Simulation summary

## (2×1) Si(100) with H on every dimer atom, one each, etch step (*O)(*Si)(*SiH)SiH + H(g) → (*O)(*Si)SiH2 + *SiH• (H• breaking the Si-Si dimer bond; O inserted in one of its back bonds), 1.18 nm² surface cell
r2SCAN+rVV10 results
ZPE(product) − ZPE(separated reactants): 0.18 eV

## a parallel bilayer of WS2 on MoS2 sliding from AbA BcB to AbA CaC stacking, sites lettered from the bottom, anions in capitals, strained to a common lattice
HSE06-D3(BJ) on r2SCAN+rVV10 geometries results
remark: not checked against measurements
change in the electrostatic potential jump, upper minus lower vacuum: 97.5 mV
half the magnitude of the change in 2D out-of-plane polarization on switching: 0.432 pC/m

## gas-phase reaction B(OH)3 → B(OH)2 + OH
ωB97M-V//PBE0-D3(BJ) results
remark: not checked against measurements
DH_298 (bond dissociation enthalpy): 617.7 kJ mol⁻¹
Gibbs free energy of reaction at 298 K and 1 bar: 568 kJ mol⁻¹
Gibbs free energy of reaction at 500 K and 1 bar: 534 kJ mol⁻¹
Gibbs free energy of reaction at 700 K and 1 bar: 500 kJ mol⁻¹

## amorphous In-Zn mixed oxide with a molar In-to-Zn ratio of 1:1, O atom (bonded to 3 In and 1 Zn at 2.07 to 2.34 Å), defect-free, melt-quenched sample 4
HSE06 on r2SCAN geometries results
remark: such values missed their lab check; a learned potential made the glass
¹⁷O quadrupolar coupling constant C_Q: 2.63 MHz

## a-Si3N4 with 4.3 NH2/nm² and 4.3 NH/nm², reaction N-H* + MoO2Cl2 → N-MoO2Cl* + HCl at a full inhibitor layer of methanesulfonic acid (bound by MeSO3H + NH2* → CH3SO3* + NH3; 3.4 per nm²), less one molecule per cell,, 1.16 nm² supercell, gas pressure 10 Pa
transition-state theory on HSE06-D3(BJ)//r2SCAN+rVV10 results
remark: not checked against measurements; its edge-sharing tetrahedra may be unusually reactive; one patch of a glass that a learned potential made; the slab has a lower form; with estimated vibrations
base-10 logarithm of the per-site net rate in s⁻¹ at 250 °C, assuming no competing reactions: -3.9
base-10 logarithm of the per-site net rate in s⁻¹ at 400 °C, assuming no competing reactions: -3.3
base-10 logarithm of the per-site net rate in s⁻¹ at 550 °C, assuming no competing reactions: -2.9

## isolated slab with 5 metal-atom layers built from bulk ferroelectric Pca21 Hf0.5Zr0.5O2 in the (001) orientation, polarization axis c, Hf/Zr/Hf/Zr plane sequence, bare slab, positive and negative faces refer to the as-cut polarization
r2SCAN+rVV10 results
remark: not checked against measurements; the film left that phase as it relaxed, and what it became depends on the search
effective coordination number in cation layer 1, counted from the positively polarized surface: 4.8
effective coordination number in cation layer 2, counted from the positively polarized surface: 6.1
effective coordination number in cation layer 3, counted from the positively polarized surface: 6.2
effective coordination number in cation layer 4, counted from the positively polarized surface: 5.8
effective coordination number in cation layer 5, counted from the positively polarized surface: 4.8

## a-TiO2 (4.1 OH/nm²), reaction O-H* + TiCl4 → O-TiCl3* + HCl at a full inhibitor layer of bis(dimethylamino)dimethylsilane (bound by SiMe2(NMe2)2 + H* → SiC4H12N* + C2H7N; 2.0 per nm²), less one molecule per cell,, 1.46 nm² supercell, gas pressure 10 Pa
transition-state theory on rev-vdW-DF2//r2SCAN+rVV10 results
remark: not checked against measurements; one patch of a glass that a learned potential made; with estimated vibrations
activation energy for reaction out of the adsorbed state from the Arrhenius equation at 250 °C: 0.53 eV
log10 of the rate constant from the adsorbed state in s⁻¹ at 250 °C: 8.0
log10 k_r (reverse reaction, k_r in s⁻¹) at 250 °C: 7.8
−k_B d ln k_des/d(1/T) of the gaseous product at 250 °C: 0.35 eV
log10 k in s⁻¹ for the product desorption step at 250 °C: 11.9
log10 of the reaction probability at 250 °C: -1.1

## wurtzite GaN doped with Ti (18.8% of cation sites), charge-compensated by cation vacancies (6.25% of cation sites), zero stress, one Ga36Ti9N48 SQS supercell, coherent switching path through the planar layered-hexagonal structure
LDA results
remark: not checked against measurements
switching barrier E_b: 262.4 meV per formula unit
total energy change on polarization reversal with the dopant configuration frozen: 26.1 meV per formula unit
P_s along c (ΔP/2): 132.6 μC/cm2